{"compound": "substrate-free HfO2 film with a thickness of 8 cation layers, cut parallel to the (011) plane of the polar Pca21 crystal", "system": "unpassivated film, in-plane lattice biaxially strained by -3%, c is the polar axis", "method": "r2SCAN+rVV10", "remark": "not checked against measurements; it may have no barrier to the lower form; only metastable", "mean cation Bader charge in cation layer 1 (counted from the polarization's positive face) [e]": 2.56, "mean cation Bader charge in cation layer 2 (counted from the polarization's positive face) [e]": 2.62, "mean cation Bader charge in cation layer 3 (counted from the polarization's positive face) [e]": 2.64, "mean cation Bader charge in cation layer 4 (counted from the polarization's positive face) [e]": 2.66, "mean cation Bader charge in cation layer 5 (counted from the polarization's positive face) [e]": 2.65, "mean cation Bader charge in cation layer 6 (counted from the polarization's positive face) [e]": 2.65}
{"compound": "a free-standing (112) film of 8 cation layers cut from tetragonal (P42/nmc) Hf0.5Zr0.5O2", "system": "indexed on a 3.6 × 3.6 × 5.2 Å cell, Hf and Zr in alternate planes, in-plane lattice relaxed, with areas as cut, bare", "method": "r2SCAN+rVV10", "remark": "not checked against measurements; the film left that phase as it relaxed, and what it became depends on the search", "mean cation Bader charge in cation layer 1 (counted from the surface, mean of both faces) [e]": 2.59, "mean cation Bader charge in cation layer 2 (counted from the surface, mean of both faces) [e]": 2.66, "mean cation Bader charge in cation layer 3 (counted from the surface, mean of both faces) [e]": 2.67, "mean cation Bader charge in cation layer 4 (counted from the surface, mean of both faces) [e]": 2.67}
{"compound": "m-ZrO2 (010) slab in vacuum (P21/c, 6 cation layers)", "system": "HCl adsorbed on both faces, 1 per 27 Å² on each", "method": "r2SCAN+rVV10", "remark": "not checked against measurements", "mean cation Bader charge in cation layer 1 (counted from the surface, mean of both faces) [e]": 2.62, "mean cation Bader charge in cation layer 2 (counted from the surface, mean of both faces) [e]": 2.67, "mean cation Bader charge in cation layer 3 (counted from the surface, mean of both faces) [e]": 2.67}